{"compound": "C", "space_group": "Fd-3m, No. 227", "system": "O–O defect pair (OC–OC), charge +1, Cs symmetry, atom: the defect's O with the shorter distance to its nearest C, with 2 C as neighbours", "method": "r²SCAN", "C–O–C valence angle [deg]": 125}